Simulation summary

- orthorhombic Nb5Si (space group Cmmm): r²SCAN formation energy per atom -0.22 eV atom⁻¹
- trigonal K3Cl2Br (space group P-3m1): r2SCAN0 theoretical E_g 6.76 eV